Simulation summary

According to DFT (r2SCAN), Ba6Pt2Zn in P-31m has a states at Fermi level with spin-orbit coupling of 0.46 per eV per atom.

At the DFT (r2SCAN) level, Ag5Au2Ga2 in C2/m shows a states at Fermi level with spin-orbit coupling of 0.29 per eV per atom.

According to DFT (r2SCAN), Pt3Cu4 in R3 has a states at Fermi level with spin-orbit coupling of 0.56 per eV per atom and a cohesive energy with spin-orbit coupling of 4.54 eV/atom.

According to DFT (r2SCAN), Ca2RhPt4Ge3 in P-4m2 has a states at Fermi level with spin-orbit coupling of 0.53 per eV per atom.

At the DFT (r2SCAN) level, La3Pt8Ga in R3m shows a states at Fermi level with spin-orbit coupling of 0.55 per eV per atom.

According to r2SCAN+rVV10, Ba6Bi2NF in Fm-3m has a states at Fermi level with spin-orbit coupling of 0.58 per eV per atom.

At the DFT (r2SCAN) level, Hf4Ru3Cu in Pmmm shows a states at Fermi level with spin-orbit coupling of 0.45 per eV per atom and a cohesive energy with spin-orbit coupling of 6.45 eV/atom.

At the DFT (r2SCAN) level, Sc2Ir5ZnSi2 in P4/mbm shows a states at Fermi level with spin-orbit coupling of 0.23 per eV per atom and a cohesive energy with spin-orbit coupling of 5.95 eV/atom.

At the r2SCAN+rVV10 level, Zr2Te3 in C2/m shows a states at Fermi level with spin-orbit coupling of 0.49 per eV per atom.

According to DFT (r2SCAN), AgTeF6 in P-31c has a states at Fermi level with spin-orbit coupling of 0.24 per eV per atom.

According to DFT (r2SCAN), TiPd9Bi2 in P4/mmm has a states at Fermi level with spin-orbit coupling of 0.58 per eV per atom.

According to DFT (r2SCAN), NbSb in Cmcm has a states at Fermi level with spin-orbit coupling of 0.44 per eV per atom.

According to DFT (r2SCAN), CoPdPt14 in Amm2 has a states at Fermi level with spin-orbit coupling of 1.42 per eV per atom.

According to DFT (r2SCAN), SrCuSn in P-6m2 has a states at Fermi level with spin-orbit coupling of 0.41 per eV per atom.

At the DFT (r2SCAN) level, AgAu3Sn in Cmcm shows a states at Fermi level with spin-orbit coupling of 0.28 per eV per atom.

At the DFT (r2SCAN) level, Zr4Ta3 in P6/mmm shows a states at Fermi level with spin-orbit coupling of 1.28 per eV per atom and a cohesive energy with spin-orbit coupling of 6.30 eV/atom.

At the DFT (r2SCAN) level, Sr3InGaSn2 in Imm2 shows a states at Fermi level with spin-orbit coupling of 0.28 per eV per atom.

According to DFT (r2SCAN), WMoC2 in Pmm2 has a states at Fermi level with spin-orbit coupling of 0.17 per eV per atom.

At the DFT (r2SCAN) level, La4Ag3Sn in I4/mmm shows a states at Fermi level with spin-orbit coupling of 0.88 per eV per atom.

At the DFT (r2SCAN) level, V5WMn4 in P4/mmm shows a states at Fermi level with spin-orbit coupling of 0.45 per eV per atom and a cohesive energy with spin-orbit coupling of 4.54 eV/atom.

At the DFT (r2SCAN) level, Ni2PtIn in I4/mmm shows a states at Fermi level with spin-orbit coupling of 0.77 per eV per atom.

According to r2SCAN+rVV10, Mg3InTe4 in I-42m has a states at Fermi level with spin-orbit coupling of 0.43 per eV per atom.

At the DFT (r2SCAN) level, Ca2Cu4AuAs3 in P-4m2 shows a states at Fermi level with spin-orbit coupling of 0.32 per eV per atom.

At the DFT (r2SCAN) level, Ti2Ta3Nb in P21/m shows a states at Fermi level with spin-orbit coupling of 1.39 per eV per atom and a cohesive energy with spin-orbit coupling of 6.31 eV/atom.